{"compound": "Zn4Zr3Mg", "space_group": "I4/mmm", "system": "(116) facet", "method": "r²SCAN", "specific surface energy [J/m2]": 1.71}
{"compound": "SnIn3O6", "space_group": "R-3", "method": "r²SCAN", "smallest principal value of the phonon-limited resistivity tensor at 300 K [micro-ohm cm]": 16.75}
{"compound": "BiRbTe2", "space_group": "R-3m", "system": "(10-14) facet", "method": "r²SCAN+rVV10", "E_vac − E_VBM [eV]": 4.69}
{"compound": "Zr3BN", "space_group": "Cmcm", "method": "r²SCAN", "formation energy from the elements [eV per atom]": -1.07}
{"compound": "ScHf3Zr2", "space_group": "P-62m", "system": "(30-32) surface", "method": "r²SCAN", "specific surface energy [J/m2]": 2.01}
{"compound": "Ni5Ca", "space_group": "P6/mmm", "method": "r²SCAN+rVV10", "formation energy from the elements [eV per atom]": -0.06}
{"compound": "HgMgSi2P4", "space_group": "I-4", "method": "a fit to the RPA's screening (on r²SCAN's bands)", "screening parameter [Å⁻¹]": 1.23}
{"compound": "In4Na8K", "space_group": "I4/mmm", "method": "phonons alone in r²SCAN, at 300 K", "electron mean free path λ at 300 K (r2SCAN, with any SOC correction) [nm]": 10.1, "phonon-limited electrical resistivity at 300 K (r2SCAN, including any spin-orbit correction) [micro-ohm cm]": 18.38}
{"compound": "PdCuSbS3", "space_group": "P212121", "method": "r²SCAN", "ρ_calc [g/cm^3]": 5.35, "formation energy with respect to competing phases [meV per atom]": -26, "cohesive energy [eV per atom]": 3.64}
{"compound": "corundum-type rhodium(III) oxide", "method": "HSE06", "atomic volume [A^3/atom]": 10.4}
{"compound": "Sc5SiTe4", "space_group": "R-3m", "method": "r²SCAN+rVV10", "atomic volume [A^3/atom]": 24.4}
{"compound": "SnHgAs2", "space_group": "I-42d", "method": "r²SCAN", "magnetic moment per atom [Bohr magnetons per atom]": 0.00}
{"compound": "epsilon-Cu15Si4", "method": "r²SCAN, with independent particles", "k (film, λ = 248 nm)": 1.95, "film refractive index at 248 nm": 1.59}
{"compound": "AgPN2", "space_group": "I-42d", "system": "temperature: 900, bands: hse06, carriers: holes, doping: 19", "method": "AMSET without the carriers' screening of phonons (r²SCAN's bands fitted to HSE06's, with spin-orbit coupling)", "AMSET hole drift mobility at T = 900 K [cm²/(V s)]": 2, "AMSET-calculated p-type mobility at 900 K along the axis with the second-highest mobility [cm²/(V s)]": 2, "Fröhlich scattering fraction for holes in the impurity-free crystal at 900 K [%]": 98, "polar optical phonon scattering rate of holes in the pure crystal at 900 K [per ps]": 331.4, "hole mobility at p = 10¹⁹ cm⁻³ and 900 K (AMSET) [cm²/(V s)]": 2, "p-type conductivity at p = 10¹⁹ cm⁻³ and 900 K (AMSET) [S/cm]": 3}
{"compound": "CdBeSi2As4", "space_group": "I-4", "method": "r²SCAN", "atomic volume [A^3/atom]": 21.4}
{"compound": "Fe9Ga7O24", "space_group": "P1", "method": "r²SCAN+U", "formation energy from the elements [eV per atom]": -1.89}